tetragonal CsPb₂Br₅; vdW-DF3-opt2; isotropic shear modulus 11.2 GPa; isotropic Young's modulus 28.2 GPa; isotropic Poisson's ratio 0.255; elastic constant C11 39.3 GPa; elastic constant C12 22.6 GPa; elastic constant C13 10.6 GPa